First-principles data

According to r2SCAN meta-GGA, NTa (space group Fm3̄m, cubic) (under [110] uniaxial tensile stress) (remark: in r2SCAN the structure is unstable, or nearly so, even before it's strained) has a true stress in tension at 7.5% strain of 8.81 GPa.

At the DD-r2SCAN level, In substituting for Zn in OZn (lowest formation energy configuration for each q) (remark: not checked against measurements) shows a relaxation volume for q = +1, EF at the VBM of 8.4 Å3, a relaxation volume for q = +1, EF at the CBM of 10.9 Å3, a ∂E^f/∂ε_biax, (001) plane, tensile ε > 0, q = +1, EF = VBM of -110 meV/% and a strain derivative of the defect formation energy under uniaxial tension along [100], charge state +1, Fermi level at the VBM of -30 meV/%.

At the transition-state theory on r2SCAN+rVV10 (no better than guessing on published processes) level, the initial uptake of tetrakis(dimethylamido)titanium with no inhibitor on clean ruthenium (0001) versus OH-terminated amorphous HfO₂ (6.7 OH/nm²) (10 Pa precursor partial pressure) (remark: this method missed its lab check on sticking probabilities; first steps on ideal surfaces, not a film's selectivity; one patch of a glass that a learned potential made; this approach missed its lab check on selectivity; uptake on Ru(0001) may be too high) shows a log10 of the uptake selectivity for Ru(0001) over HfO₂ (ratio of rates) at 150 °C of 0.0, a log10 of the uptake selectivity for Ru(0001) over HfO₂ (ratio of rates) at 250 °C of 0.0 and a log10 of the uptake selectivity for Ru(0001) over HfO₂ (ratio of rates) at 350 °C of 0.0.

At the PBE0-D3(BJ)//ωB97X-D3(BJ) level, the gas-phase dissociative electron attachment e⁻ + WS → W + S⁻ (remark: not checked against measurements; includes a large, rough spin-orbit shift; a ground state's spin is unsure) shows a thermodynamic threshold energy at 0 K of 2.66 eV.

According to r2SCAN+rVV10, the etch step (*O)2ZrF2 + H2O(g) → (*O)ZrF2(OH)···*OH (H2O adding across the Zr-O back bond; once the site has reacted with 1 HF; Zr in place of the reacting Si atom; the site also has a dative bond to *OH) on hydroxylated α-cristobalite SiO₂(101) (4.9 OH/nm², single silanols) (computational cell spanning 1.63 nm² in the surface plane) has a change in zero-point energy from the adsorbed reactant to the transition state of -0.12 eV, a ZPE(TS) − ZPE(separated reactants) of -0.02 eV, a ZPE correction to E_ads (before reaction) of 0.1 eV and a zero-point energy difference, product minus isolated reactants of 0.05 eV.

At the ωB97M-V/SMD//B3LYP-D4 level, the first intermediate in the aqueous cleavage of the Ge-Ge bond of Ge(GeH3)(OH)2-GeH3 (a cluster model of germanium) by water (helped by F⁻) (3 further explicit waters, etchant at 1 mol/L, direct path with no adduct; at this point: with the bond broken and a new group on the center) shows an IAO partial charge of the central Ge of 1.33 e and an IAO atomic charge on the departing Ge atom of -0.38 e.

According to r2SCAN ΔSCF, an O atom (neighbours Ga at 1.88 Å (which has 4 O), Ga at 1.93 Å (5 O), Ga at 1.98 Å (5 O)) in amorphous In-Ga oxide (In:Ga = 1:1) (defect-free, quenched sample 2) (remark: not checked against measurements; a learned potential made the glass) has an O 1s core-level binding energy shift relative to the O average in the defect-free film of 0.63 eV.

At the HSE06-D3//r2SCAN+rVV10 level, atomic Cl adsorbed on a free monolayer of MoS2 (coverage 0.72 per nm²) (remark: not checked against measurements) shows an electronic adsorption energy ΔE_ads, exothermic negative of -0.80 eV and a ΔE_ads relative to ½ Cl₂(g) of 0.51 eV.